Simulation summary

Q: What does r2SCAN give for Sr2AlGe3 (Pnma, orthorhombic)?
A: The average Bader charge of Sr is 1.38 e, the average Bader charge of Al is 1.46 e and the average Bader charge of Ge is -1.40 e.

Task: estimate the r2SCAN result for Rb2PbP4O12 (I-4, tetragonal).
Answer: average Bader charge of Rb 0.90 e, average Bader charge of Pb 1.60 e, average Bader charge of P 3.85 e and average Bader charge of O -1.57 e